the Ni adatom on Ni/Si-terminated fluorite NiSi2(331), ideal cut, lowest-energy termination / r2SCAN + transition-state theory with r2SCAN vibrations (remark: this method missed its lab check on pure metals' adatoms; a lower path may exist; this ideal face wouldn't be stable in equilibrium) / log₁₀(D⊥ / cm² s⁻¹) of the defect at 300 °C, perpendicular to [-110]: -22.2
isolated C⁰–Mn⁰ atom pair, lowest state identified, negative values mean the manganese end is negative / scalar-relativistic r2SCAN / μ at 0.8 Å separation: 0.57 D / μ at 0.9 Å separation: -1.23 D / μ at 1 Å separation: -0.58 D / μ at 1.1 Å separation: 0.15 D / μ at 1.2 Å separation: 0.87 D / μ at 1.3 Å separation: 1.52 D